{"formula": "Mo–ring bond cleavage in adsorbed Mo(cyclo[C(CHCH3)CHCHCHCHCH]) on Mo(111), giving Mo* and cyclo[C(CHCH3)CHCHCHCHCH]*", "xc": "rev-vdW-DF2", "remark": "this method missed its lab check; a much lower path may exist; an earlier saddle may be higher; no saddle, and the path may rise further", "peak energy of the proposed reaction pathway with respect to the adsorbed reactant [eV]": 1.14}